Compound, System, Functional, Remark, Result
"hydroxylated α-cristobalite SiO2(101) (single silanols, 4.9 OH/nm²)", "reaction O-Zr(C5H5)(NMe2)2* + NH2 → O-Zr(C5H5)(NMe2)(NMeCH2)* + NH3 (hydrogen abstraction by a radical; following O-H* + ZrCp(NMe2)3 → O-Zr(C5H5)(NMe2)2* + HNMe2; the grafted Zr is bonded to one O of the surface), slab area 1.63 nm² per cell", rev-vdW-DF2//r2SCAN+rVV10, not checked against measurements, "energy of reaction ΔEr (reactants and products both separated) -0.96 eV; overall reaction energy at the most favourable site found (isolated reactants → isolated products) -1.02 eV; ΔE (separated reactants → adsorbed products, before desorption) -1.61 eV; volatile by-product desorption energy 0.65 eV"
the reaction CH3CH2CH2CH* → CH3CH2CH2C* + H* on N/Ti-terminated TiN(100), -, r2SCAN+rVV10//rev-vdW-DF2, not checked against measurements, reaction energy for separately adsorbed reactants and products 0.67 eV
the reaction Mo(CO)(NO)* → Mo(CO)* + NO* on Mo(110), -, r2SCAN+rVV10//rev-vdW-DF2, this method puts whole depositions too far uphill, reaction energy for separately adsorbed reactants and products 0.50 eV
the reaction Al(CH3CH(CH3)O)I* → AlI* + CH3CH(CH3)O* on Al-terminated γ-TiAl(110), -, RPBE//rev-vdW-DF2, this method puts whole depositions too far uphill, reaction energy for separately adsorbed reactants and products 0.34 eV
amorphous Al2O3 with 7.2 OH per nm², "reaction O-[C3H9Si]* + MoO2Cl2 → O-MoOCl2(O[C3H9Si])* at a full inhibitor layer of (dimethylamino)trimethylsilane (bound by SiMe3(NMe2) + H* → SiC3H9* + C2H7N; 2.7 per nm²), less one molecule per cell,, 1.11 nm² cell", HSE06-D3(BJ)//r2SCAN+rVV10, not checked against measurements; one patch of a glass that a learned potential made; the slab has a lower form, reaction energy from the separated reactants to the adsorbed products -1.46 eV
Al(CH3CH(CH2)CH3)Cl2* → Al(CH3CH(CH2)CH3)Cl* + Cl* on the Al-terminated RuAl(100) surface, -, rev-vdW-DF2, this method puts whole depositions too far uphill, reaction energy for separately adsorbed reactants and products 0.50 eV
dissociation of adsorbed HCO into CH* and O* on Si-terminated Mo3Si(110), -, rev-vdW-DF2, not checked against measurements, reaction energy for separately adsorbed reactants and products -0.87 eV
reaction Ta(N(CH3)2)2(NH)* → Ta(N(CH3)2)(NH)* + N(CH3)2* on N-terminated ε-TaN(10-11), -, optB88-vdW//rev-vdW-DF2, this method puts whole depositions too far uphill, reaction energy for separately adsorbed reactants and products 0.33 eV
reaction Ru(tmm)* → Ru(CH2C(CH)CH2)* + H* on Ru(0001) precovered with 11.8 O per nm², "1.02 nm² cell, tmm: trimethylenemethane", optB88-vdW//rev-vdW-DF2, this method puts whole depositions too far uphill, reaction energy for separately adsorbed reactants and products 1.15 eV
amorphous HfO2 with 6.7 OH per nm², "reaction O-H* + HfCp(NMe2)3 → O-Hf(C5H5)(NMe2)2* + HNMe2 (HfCp(NMe2)3 = (cyclopentadienyl)tris(dimethylamido)hafnium) at a full inhibitor layer of methanethiol (bound by MeSH + OH* → CH3S* + H2O; 3.3 per nm²), 1.19 nm² cell", ωB97M-V//r2SCAN+rVV10, not checked against measurements; one patch of a glass that a learned potential made, "reaction energy including product desorption, relative to the separated reactants -0.78 eV"
CH3CCH(ads) → CH3CC(ads) + H(ads) on CoAl(110) with mixed Al/Co termination, -, optB88-vdW//rev-vdW-DF2, not checked against measurements, reaction energy for separately adsorbed reactants and products 0.15 eV
organosilicate glass (SiCOH) with two methyl groups to three Si (modelled as Si27C18O45H54), "reaction Si-O + H2O → Si-OH + H-O of one molecule with one Si-O bond, at one 1.61 Å bond picked as typical, with the attacked Si bonded to 4 O, and the leaving O to 2 Si at an angle of 145° to the bond", r2SCAN+rVV10, this method missed its lab check on reaction energies; the glass is a bond-switching model, "ΔE_rxn (vs. free molecule + empty glass, negative = favourable) 0.03 eV"
CH3N(CH3)CHCN(CH3)CH3* + O* → CH3N(CH2)CHCN(CH3)CH3* + OH* on Co(0001), -, optB88-vdW//rev-vdW-DF2, not checked against measurements, reaction energy for separately adsorbed reactants and products 0.28 eV
reaction Ir(Me-amd)* + O* → Ir(CH3NC(CH3)NCH2)* + OH* on Ir(111), "Me-amd: N,N'-dimethylacetamidinate", r2SCAN+rVV10//rev-vdW-DF2, this method puts whole depositions too far uphill, reaction energy for separately adsorbed reactants and products -0.06 eV
reaction MoH(Cp)* → Mo(Cp)* + H* on Si-terminated tetragonal MoSi2(112), -, RPBE//rev-vdW-DF2, this method puts whole depositions too far uphill, reaction energy for separately adsorbed reactants and products -0.92 eV
bridged organosilica glass (SiCOH) with 25% CH2 and 75% O bridges (simulated as Si32C16O48H32), "reaction Si-O + H2 → Si-H + H-O of one molecule with one Si-O bond, attack on Si bonded to 4 O, cleaving one typical 1.63 Å bond to O that bridges 2 Si at 144°", r2SCAN+rVV10, this method missed its lab check on reaction energies; the glass is a bond-switching model, "ΔE_rxn (vs. free molecule + empty glass, negative = favourable) 1.50 eV"